r2SCAN predicts that PtCuSi (Pnma) has a density of 11.06 g/cm³, an energy above competing phases of 70 meV/atom, a cohesive energy of 5.14 eV/atom and a states at Fermi level of 0.28 per eV per atom. PBE gives SnCuSc (F4̄3m) (no spin) a density of 6.21 g/cm³, a cohesive energy of 4.15 eV/atom and a states at Fermi level of 0.18 per eV per atom. r2SCAN+rVV10 predicts that SbCH₃Cl₂ (P2₁/m) has a calculated least direct gap of 2.99 eV. HSE06 predicts that SnCs₂I₃Br₃ (Pmn2₁) has a calculated band gap of 1.32 eV. Experimentally, SnCs2I3Br3 (cubic, Fm-3m) has a band gap of 1.43 eV. r2SCAN predicts that SnGa₃Ni₁₂ (P4/mmm) (remark: the magnetic order is undecided) has a net moment of 0.20 μB/atom. r2SCAN gives Ga₄Gd (Imma) a net moment of 0.00 μB/atom. r2SCAN+rVV10 gives Sr(OH)Cl·2H₂O (Cm) an energy of formation of -1.59 eV/atom. HSE06 gives Sc₂CI₂ (P3̄m1) a calculated least direct gap of 1.97 eV. r2SCAN predicts that Al₅NiTi₂Si₂ (I4/mmm) (no spin) has a volume of 14.3 Å³/atom. r2SCAN+D3 predicts that 3R-ZrCl₂ has an energy of formation of -2.02 eV/atom. When ZrCl2 (phase not stated) is measured, the formation enthalpy is -502 kJ/mol (298.15 K). PBE gives LaOBr (P4/nmm) a density of 5.26 g/cm³, an energy above competing phases of -128 meV/atom and a cohesive energy of 5.90 eV/atom. In the lab, LaOBr (P4/nmm) shows a density of 6.11 g/cm³ (PbFCl type, X-ray density from lattice constants, X-ray diffraction). PBE predicts that Al₃Ni₂Zr (P6/mmm) has an energy of formation of -0.59 eV/atom. PBE gives hexagonal Li3Sb (P63/mmc) a density of 3.00 g/cm³ and a cohesive energy of 2.52 eV/atom. Experimentally, it has a density of 2.96 g/cm³ (α, Na3As type, high-temperature modification). r2SCAN predicts that OsSbP (Pmn2₁) has a net moment of 0.00 μB/atom. r2SCAN predicts that NaMn2F5 (P-42m) has a largest atomic moment of 4.16 μB, a magnetisation of 0.00 T and a lead of parallel spins over the best other order of -40 meV per magnetic atom. r2SCAN+U predicts that Cr₂Sr₃O₈ (C2) has a calculated band gap of 0.50 eV.